DFT results

crystal & space group & system & theory & remark & result \\
\hline
bixbyite In2O3 & Ia-3 & N on O's site next to Zn on In's site, charge -1, spin 1/2, on the In site with 6 O at a mean 2.19 Å, about C1 symmetry, nucleus: O with 1 Zn at 2.07 Å and 3 In at 2.18 to 2.24 Å, 2.92 Å from the atom with the most spin & r2SCAN on HSE06 geometries & in a test radical the isotropic part was over 25% off the all-electron value & ¹⁷O isotropic hyperfine coupling constant -11.2 MHz; ¹⁷O anisotropic HFCC A$_{aniso}$ (A∥ = A$_{iso}$ + 2A_aniso) -5.51 MHz \\
α-Al2O3 & R-3c & Mg on Al's site next to Zn on Al's site, charge -1, spin 1/2, about C1 symmetry, nucleus: O with 3 Al at 1.82 to 1.96 Å and 1 Mg at 2.09 Å, 2.73 Å from the atom with the most spin & r2SCAN on HSE06 geometries & HSE06, which gave the structure, may spread the hole too far; in a test radical the isotropic part was over 25% off the all-electron value & ¹⁷O isotropic hyperfine coupling constant -10.2 MHz; ¹⁷O anisotropic HFCC A$_{aniso}$ (A∥ = A$_{iso}$ + 2A_aniso) -11.5 MHz \\
monoclinic ZrO2 & P21/c & Ta on Zr's site next to interstitial H, charge -1, spin 1/2, about C1 symmetry, nucleus: O with 3 Zr at 2.15 to 2.20 Å, 1 H at 2.25 Å and 1 Ta at 2.25 Å, 2.25 Å from the atom with the most spin & r2SCAN on HSE06 geometries & in a test radical the isotropic part was over 25% off the all-electron value & ¹⁷O isotropic hyperfine coupling constant -0.43 MHz; ¹⁷O anisotropic HFCC A$_{aniso}$ (A∥ = A$_{iso}$ + 2A_aniso) -2.01 MHz \\
ordered Hf$_{0.5}$Zr$_{0.5}$O$_{2}$ & Pc, no. 7 & Ag-for-Hf substitution, polar orthorhombic phase, Hf and Zr in alternate (001) planes, charge -2, spin 1/2, about C1 symmetry, nucleus: O with 1 Hf at 2.01 Å, 1 Zr at 2.10 Å and 1 Ag at 2.16 Å, 2.16 Å from the atom with the most spin & DD-PBE0 on HSE06 geometries & - & ¹⁷O isotropic hyperfine coupling constant -53.3 MHz; ¹⁷O anisotropic HFCC A$_{aniso}$ (A∥ = A$_{iso}$ + 2A_aniso) -20.9 MHz; ¹⁷O nuclear quadrupole coupling e²Qq/h -3.27 MHz; net unpaired spin inside the atomic Voronoi polyhedron 0.126 electrons \\
rock-salt magnesium monoxide & - & N-for-O substitution paired with a Ti-for-Mg substitution, charge +2, spin 1/2, about C2v symmetry, nucleus: O with 6 Mg at 2.05 to 2.11 Å, 3.05 Å from the atom with the most spin, mean of 4 alike & HSE06 & - & ¹⁷O isotropic hyperfine coupling constant -0.21 MHz; ¹⁷O anisotropic HFCC A$_{aniso}$ (A∥ = A$_{iso}$ + 2A_aniso) -1.39 MHz; ¹⁷O nuclear quadrupole coupling e²Qq/h 0.17 MHz; asymmetry parameter of the electric-field-gradient (EFG) tensor 0.60; net unpaired spin inside the atomic Voronoi polyhedron 0.006 electrons; N$_{p}$↑ − N$_{p}$↓ in the atom's PAW sphere 0.005 electrons \\
cubic yttrium(III) oxide & Ia$\bar{3}$, no. 206 & Cu-for-Y substitution, charge +1, spin 1/2, on the Y site with 6 O at a mean 2.28 Å, about C1 symmetry, nucleus: O with 4 Y at 2.28 to 2.37 Å, 2.7 Å from the atom with the most spin & PBEsol on HSE06 geometries & - & ¹⁷O isotropic hyperfine coupling constant -16.2 MHz; ¹⁷O anisotropic HFCC A$_{aniso}$ (A∥ = A$_{iso}$ + 2A_aniso) -26.7 MHz; ¹⁷O nuclear quadrupole coupling e²Qq/h -2.80 MHz; net unpaired spin inside the atomic Voronoi polyhedron 0.174 electrons \\
HfSiO4 & I41/amd & N on O's site next to P on Si's site, charge +1, spin 1/2, about Cs symmetry, nucleus: O with 1 P at 1.54 Å and 2 Hf at 2.21 to 2.36 Å, 2.66 Å from the atom with the most spin, mean of 2 alike & r2SCAN on HSE06 geometries & in a test radical the isotropic part was over 25% off the all-electron value & ¹⁷O isotropic hyperfine coupling constant -3.98 MHz; ¹⁷O anisotropic HFCC A$_{aniso}$ (A∥ = A$_{iso}$ + 2A_aniso) -6.11 MHz \\
rutile germanium oxide & P4$_{2}$/mnm, no. 136 & Mn-for-Ge substitution, charge 0, spin 3/2, about D2h symmetry, nucleus: O with 3 Ge at 1.88 to 1.91 Å, 3.93 Å from the atom with the most spin, mean of 8 alike & HSE06 & - & ¹⁷O isotropic hyperfine coupling constant -0.31 MHz; ¹⁷O anisotropic HFCC A$_{aniso}$ (A∥ = A$_{iso}$ + 2A_aniso) -0.24 MHz; ¹⁷O nuclear quadrupole coupling e²Qq/h 8.02 MHz; asymmetry parameter of the electric-field-gradient (EFG) tensor 0.08; net unpaired spin inside the atomic Voronoi polyhedron 0.001 electrons; N$_{p}$↑ − N$_{p}$↓ in the atom's PAW sphere 0.001 electrons \\
monoclinic hafnium dioxide & - & Lu-for-Hf substitution paired with an O vacancy, charge 0, spin 1/2, on the O site with 3 Hf at a mean 2.08 Å, about C1 symmetry, nucleus: O with 2 Hf at 2.02 to 2.04 Å and 1 Lu at 2.21 Å, 3.67 Å from the atom with the most spin & PBEsol on HSE06 geometries & - & ¹⁷O isotropic hyperfine coupling constant -8.08 MHz; ¹⁷O anisotropic HFCC A$_{aniso}$ (A∥ = A$_{iso}$ + 2A_aniso) -1.94 MHz; ¹⁷O nuclear quadrupole coupling e²Qq/h 1.03 MHz; net unpaired spin inside the atomic Voronoi polyhedron 0.032 electrons \\
hexagonal La2O3 & P-3m1 & Ge on La's site next to interstitial O, charge +2, spin 1/2, about C1 symmetry, nucleus: O with 1 Ge at 1.77 Å and 3 La at 2.64 to 2.65 Å, 2.71 Å from the atom with the most spin & r2SCAN on HSE06 geometries & in a test radical the isotropic part was over 25% off the all-electron value & ¹⁷O isotropic hyperfine coupling constant -4.55 MHz; ¹⁷O anisotropic HFCC A$_{aniso}$ (A∥ = A$_{iso}$ + 2A_aniso) -4.72 MHz \\
β-Ga2O3 & C2/m & F on O's site next to Ti on Ga's site, charge +1, spin 1/2, on the O site with 3 Ga at a mean 1.91 Å and the Ga site with 6 O at a mean 2.00 Å, about C1 symmetry, nucleus: O with 2 Ga at 1.83 to 1.93 Å and 1 Ti at 1.99 Å, 1.99 Å from the atom with the most spin & PBEsol on HSE06 geometries & - & ¹⁷O isotropic hyperfine coupling constant 1.50 MHz; ¹⁷O anisotropic HFCC A$_{aniso}$ (A∥ = A$_{iso}$ + 2A_aniso) -2.44 MHz; ¹⁷O nuclear quadrupole coupling e²Qq/h -3.65 MHz; net unpaired spin inside the atomic Voronoi polyhedron 0.018 electrons \\
α-quartz silicon(IV) oxide & P3$_{2}$21, no. 154 & Hf-for-Si substitution paired with interstitial Cu, charge +2, spin 1/2, about C1 symmetry, nucleus: O with 2 Si at 1.62 to 1.65 Å, 2.61 Å from the atom with the most spin & PBEsol on HSE06 geometries & - & ¹⁷O isotropic hyperfine coupling constant -10.9 MHz; ¹⁷O anisotropic HFCC A$_{aniso}$ (A∥ = A$_{iso}$ + 2A_aniso) -3.86 MHz; ¹⁷O nuclear quadrupole coupling e²Qq/h -4.59 MHz; net unpaired spin inside the atomic Voronoi polyhedron 0.021 electrons \\
antiferrodistortive strontium titanium oxide & - & Au-for-Ti substitution, charge -2, spin 1/2, about C1 symmetry, nucleus: O with 1 Ti at 1.75 Å, 1 Au at 2.31 Å and 3 Sr at 2.45 to 3.08 Å, 2.31 Å from the atom with the most spin & r2SCAN on HSE06 geometries & this charge is never the stable one; some of the distortion may be the host's own; in a test radical the isotropic part was over 25% off the all-electron value & ¹⁷O isotropic hyperfine coupling constant 7.36 MHz; ¹⁷O anisotropic HFCC A$_{aniso}$ (A∥ = A$_{iso}$ + 2A_aniso) -0.41 MHz \\
wurtzite zinc monoxide & - & Ag-for-Zn substitution paired with a N-for-O substitution, charge -1, spin 1/2, about C3v symmetry, nucleus: O with 3 Zn at 1.92 to 1.93 Å and 1 Ag at 2.25 Å, 3.59 Å from the atom with the most spin, mean of 3 alike & PBEsol on HSE06 geometries & - & ¹⁷O isotropic hyperfine coupling constant -6.42 MHz; ¹⁷O anisotropic HFCC A$_{aniso}$ (A∥ = A$_{iso}$ + 2A_aniso) -6.34 MHz; ¹⁷O nuclear quadrupole coupling e²Qq/h 1.36 MHz; net unpaired spin inside the atomic Voronoi polyhedron 0.039 electrons \\
ZrSiO4 & I41/amd & La on Zr's site next to interstitial H, charge -1, spin 1/2, about C1 symmetry, nucleus: O with 1 Si at 1.61 Å and 2 Zr at 2.20 to 2.22 Å, 2.22 Å from the atom with the most spin & DD-PBE0 on HSE06 geometries & this charge is never the stable one & ¹⁷O isotropic hyperfine coupling constant 5.70 MHz; ¹⁷O anisotropic HFCC A$_{aniso}$ (A∥ = A$_{iso}$ + 2A_aniso) -1.78 MHz; ¹⁷O nuclear quadrupole coupling e²Qq/h -2.73 MHz; net unpaired spin inside the atomic Voronoi polyhedron 0.036 electrons \\
wurtzite AlN & P63mc & O on N's site next to Ti on Al's site, charge +1, spin 1/2, about Cs symmetry, nucleus: O with 3 Al at 1.90 to 1.93 Å and 1 Ti at 2.10 Å, part of the defect, 2.1 Å from the atom with the most spin & PBEsol on HSE06 geometries & - & ¹⁷O isotropic hyperfine coupling constant -1.43 MHz; ¹⁷O anisotropic HFCC A$_{aniso}$ (A∥ = A$_{iso}$ + 2A_aniso) -3.80 MHz; ¹⁷O nuclear quadrupole coupling e²Qq/h 1.06 MHz; net unpaired spin inside the atomic Voronoi polyhedron 0.039 electrons \\
rutile (titanium(IV) oxide) & - & Mo-for-Ti substitution, charge -1, spin 3/2, about D2h symmetry, nucleus: O with 2 Ti at 1.91 Å and 1 Mo at 2.05 Å, 2.05 Å from the atom with the most spin, mean of 2 alike & r2SCAN on HSE06 geometries & in a test radical the isotropic part was over 25% off the all-electron value & ¹⁷O isotropic hyperfine coupling constant 1.44 MHz; ¹⁷O anisotropic HFCC A$_{aniso}$ (A∥ = A$_{iso}$ + 2A_aniso) -0.70 MHz \\